r2SCANh predicts that CsInSe2 (I4/mcm) has a V/N of 33.8 A^3/atom.
PBE gives CrAu (P4/mmm) a magnetic moment per atom of 0.00 Bohr magnetons per atom.